First-principles data

Task: estimate the DFT (r2SCAN) result for the titanium–hydrogen complex (Ti_{Si}–H_{i}) in β-Si3N4 (space group P63/m, no. 176) (defect charge -2, Cs point symmetry).
Answer: mean H–Si distance over 2 neighbors of the defect H atom in a 84-site cell with one k-point 1.745 angstrom and total spin moment m_spin 1 μB

Task: estimate the HSE06 at r²SCAN's lattice result for the iron–hydrogen complex (Fe_{i}–H_{i}) in Si (defect charge +2, Cs point symmetry) (remark: further local modes may be missing).
Answer: mean H–Si distance over 2 neighbors of the defect H atom in a 64-site cell with one k-point 1.589 angstrom